Formula & Space group & Theory & Remark & Optical absorption edge at 1 μm⁻¹ (direct transitions only) [eV] & Calculated energy difference ΔE (absorption onset minus band gap) [eV] & Optical absorption edge at 10 μm⁻¹ (direct transitions only) [eV] & Absorption coefficient at 589 nm from direct transitions [per μm] & Maximum theoretical PV efficiency for a 0.5-micrometer-thick absorber (direct absorption only) [%] \\
\hline
AlGaCoO4 & P4122 & r²SCAN+U shifted to the HSE06 gap & - & 4.40 & 0.36 & 5.79 & 0.00 & 0.0 \\
Na3LuC3O9 & Ama2 & r²SCAN shifted to the HSE06 gap & - & 7.40 & 0.47 & 7.89 & 0.00 & 0.0 \\
K3LuB2O6 & Pnnm & r²SCAN shifted to the HSE06 gap & - & 5.88 & 0.97 & 7.48 & 0.00 & 0.0 \\
SrPbSn2Br8 & P2/m & r²SCAN shifted to the HSE06 gap + SOC & - & 2.84 & 0.20 & 3.08 & 0.00 & 5.9 \\
CoSc2IO8 & Cmmm & r²SCAN shifted to the HSE06 gap & - & 3.55 & 0.32 & 4.08 & 0.00 & 1.0 \\
TiLiCsCl6 & P312 & r²SCAN+rVV10 shifted to the HSE06 gap & - & 3.69 & 0.02 & 3.77 & 0.00 & 0.6 \\
CeLi2NaCl6 & R3 & r²SCAN+U shifted to the HSE06 gap & - & 6.38 & 1.53 & 7.73 & 0.00 & 0.0 \\
La2O2Se & P63/mmc & r²SCAN shifted to the HSE06 gap & - & 3.61 & 0.41 & 4.25 & 0.00 & 0.9 \\
FrCrSe2O8 & R-3 & r²SCAN+U shifted to the HSE06 gap & - & 5.01 & 0.22 & 6.10 & 0.00 & 0.0 \\
C14H13N3O2 & P-1 & r²SCAN+rVV10 shifted to the HSE06 gap & - & 4.51 & 0.04 & 5.12 & 0.00 & 0.0 \\
UNaKF6 & P-3 & r²SCAN+U shifted to the HSE06 gap & - & 4.54 & 0.84 & 6.97 & 0.00 & 0.0 \\
hexagonal DyO3H3 & - & r²SCAN shifted to the HSE06 gap & 4f levels left out & 5.56 & 0.06 & 6.61 & 0.00 & 0.0 \\
Tl2CoCl2F2 & C2/m & r²SCAN+U+rVV10 shifted to the HSE06 gap & - & 4.64 & 0.41 & 5.22 & 0.00 & 0.0 \\
B2Br4Cl2 & Pm & r²SCAN+rVV10 shifted to the HSE06 gap & - & 5.30 & 0.46 & 5.53 & 0.00 & 0.0 \\
Rb3Rh2H9 & P63/mmc & r²SCAN shifted to the HSE06 gap & - & 3.67 & 0.12 & 5.12 & 0.00 & 0.6 \\
TiSrSi2O7 & Cmcm & r²SCAN shifted to the HSE06 gap & - & 6.01 & 0.26 & 6.44 & 0.00 & 0.0 \\